DFT results

## rhombohedral Bi₂Te₂Se(0001)/trigonal Si₃N₄(10-10) interface
r²SCAN+rVV10 with HSE06 band edges results
barrier height for holes going from Bi₂Te₂Se to Si₃N₄: 1.09 eV
barrier height for electrons going from Si₃N₄ to Bi₂Te₂Se: -4.76 eV

## trigonal La₂O₂Se(01-11)/triclinic Nb₂Se₉(001) interface
r²SCAN+rVV10 with HSE06 band edges results
barrier height for holes going from La₂O₂Se to Nb₂Se₉: 0.104 eV
barrier height for electrons going from Nb₂Se₉ to La₂O₂Se: 1.88 eV

## orthorhombic RuSb₂(101)/tetragonal SnO₂(110) interface
r²SCAN+rVV10 with HSE06 band edges results
barrier height for holes going from RuSb₂ to SnO₂: 2.78 eV
barrier height for electrons going from SnO₂ to RuSb₂: 0.454 eV

## cubic SrZrO₃(110)/cubic GaSb(110) interface
r²SCAN+rVV10 with HSE06 band edges results
barrier height for holes going from SrZrO₃ to GaSb: -4.08 eV
barrier height for electrons going from GaSb to SrZrO₃: 0.157 eV

## rhombohedral SrNiF₆(11-20)/h-YInO₃(10-10) interface
r²SCAN+rVV10 with HSE06 band edges results
barrier height for holes going from SrNiF₆ to YInO₃: -2.64 eV
barrier height for electrons going from YInO₃ to SrNiF₆: -2.38 eV

## tetragonal Ba₂CaWO₆(001)/cubic Ge(100) interface
r²SCAN+rVV10 with HSE06 band edges results
barrier height for holes going from Ba₂CaWO₆ to Ge: -3.61 eV
barrier height for electrons going from Ge to Ba₂CaWO₆: -0.0324 eV

## rhombohedral Cs₂O(10-14)/orthorhombic SiSe₂(110) interface
r²SCAN+rVV10 with HSE06 band edges results
barrier height for holes going from Cs₂O to SiSe₂: 1.87 eV
barrier height for electrons going from SiSe₂ to Cs₂O: 1.48 eV

## tetragonal Sr₂TiO₄(001)/monoclinic HfSe₃(001) interface
r²SCAN+rVV10 with HSE06 band edges results
barrier height for holes going from Sr₂TiO₄ to HfSe₃: 0.240 eV
barrier height for electrons going from HfSe₃ to Sr₂TiO₄: 2.95 eV